Calculated properties

La₃YBi₃ (space group P2₁3, cubic); r2SCAN+rVV10; volume per atom: 33 A^3/atom
ZrV₆Sn₆ (space group P6/mmm, hexagonal); r²SCAN; DOS at E_F: 0.41 per eV per atom